DFT results

Ga2O5Pd (space group P2/m, #10) by DFT (r2SCAN) => atomic volume 11.1 Å^3/atom
ordered Hf0.875Zr0.125C (space group Fm-3m, #225) by DFT (r2SCAN) => atomic volume 12.6 Å^3/atom
Al12O33W5 (space group R-3, #148) by DFT (r2SCAN) => atomic volume 9.2 Å^3/atom
Mg3Sn (space group Pm-3m) by DFT (r2SCAN) => atomic volume 22.1 Å^3/atom
gold(III) selenide (space group P21/m, #11), treated as non-magnetic by r2SCAN+rVV10 => atomic volume 23.8 Å^3/atom
LaAu3C3 (space group P-3m1) by DFT (r2SCAN) => atomic volume 17.5 Å^3/atom
InS4Ta (space group P1, #1) by r2SCAN+rVV10 => atomic volume 22.6 Å^3/atom
CaCuLi3Te3 (space group I-4m2, #119) by r2SCAN+rVV10 => atomic volume 22.9 Å^3/atom
InSbTe (space group P-3m1, #164) by r2SCAN+rVV10 => atomic volume 35.4 Å^3/atom
Nd2Tb4O9 (space group P2/m) by DFT (r2SCAN) => atomic volume 14.3 Å^3/atom
Co2MgO3 (space group I4/mmm, #139) by r2SCAN+U => atomic volume 9.6 Å^3/atom
BiSnF5 (space group Cc) by r2SCAN+rVV10 => atomic volume 15.1 Å^3/atom
In2O5Sn (space group Pnma, #62) by r2SCAN+rVV10 => atomic volume 12.5 Å^3/atom
FeHgO3 (space group R-3c, #167) by DFT (r2SCAN) => atomic volume 10.9 Å^3/atom
BiCoGaO6 (space group P42nm, #102) by r2SCAN+U+rVV10 => atomic volume 10.6 Å^3/atom
CaSrTe4Zr (space group P2/m, #10) by DFT (r2SCAN) => atomic volume 37.2 Å^3/atom